compound & symmetry & case & functional & remark & result \\
\hline
monoclinic HgZn$_2$P$_6$F$_6$ & C2/m & - & DD-RSH-CAM & - & calculated band gap 1.82 eV \\
tetragonal Ni$_2$Fe$_3$ & I4/mmm & - & PET-OMat-S (machine-learned potential) & - & formation energy 0.01 eV/atom \\
YScCu2O4 & P-3m1 & -1.2% biaxial strain in the (0001) plane & TASK & doubtful & hole mass (harmonic mean over directions) 6.446 m_e \\
Cs2Na2HfSe4 & C222 & - & r2SCAN & - & formation energy -1.49 eV/atom \\